We ran r2SCAN on Sc3ZrZn2 intermetallic in P4/mmm, #123 and found that its density of states at the Fermi level is 0.95 per eV per atom.

When Hf3Al3C5 (hafnium aluminum carbide) in P63/mmc, #194 is calculated with r2SCAN, the density of states at the Fermi level is 0.075 per eV per atom.

When ScCo3Ga2 intermetallic in P6/mmm, #191 is calculated with r2SCAN, the density of states at the Fermi level is 0.60 per eV per atom.

We ran r2SCAN+rVV10 on Sr4CaY3Te8 in R-3m and found that its density of states at the Fermi level is 0.40 per eV per atom.

When Sc3ZrRu4 in R-3m is calculated with r2SCAN, the density of states at the Fermi level is 0.59 per eV per atom.

When Sc8NiGa3 intermetallic in P63mc, #186 is calculated with r2SCAN, the density of states at the Fermi level is 0.47 per eV per atom.

When PuGa2 in P6/mmm is calculated with r2SCAN, the density of states at the Fermi level is 0.75 per eV per atom.

When Mg2AgGaAl in P21/m is calculated with r2SCAN, the density of states at the Fermi level is 0.25 per eV per atom.